Computed values

## CoBO₃ (space group R3̄c), 300 K
r2SCAN+U results
median mean free path of heat-carrying phonons: 130 nm
median heat-carrier speed: 5.4 km s⁻¹
τ_median of heat-conducting phonons: 20 ps